Calculated properties

According to r2SCAN+rVV10, HCl adsorbed on hydroxylated MgO(111), with 13.1 bridging OH per nm² (coverage 1.09 per nm², intact) (remark: not checked against measurements; at best metastable, as a reacted form is lower in r2SCAN+rVV10) has an adsorption energy (negative if bound) of -0.15 eV.

According to r2SCAN + T-matrix and Boltzmann transport, tungsten at the silicon position (WSi) in 4H-silicon carbide (4H polytype, quasi-cubic (k) Si site, charge +2, no free-carrier scattering, 1e20 defects/cm³) (remark: this method missed its lab check on dopants that give free carriers) has a mean phonon-defect scattering rate from the mass change alone (2 THz) of 3.5 ns⁻¹, a mean phonon-defect scattering rate from the mass change alone (3 THz) of 40 ns⁻¹, a mean phonon-defect scattering rate from the mass change alone (4 THz) of 600 ns⁻¹, a mean phonon-defect scattering rate from the mass change alone (6 THz) of 140 ns⁻¹, a mean phonon-defect scattering rate from the mass change alone (8 THz) of 62 ns⁻¹ and a mean phonon-defect scattering rate from the mass change alone (12 THz) of 67 ns⁻¹.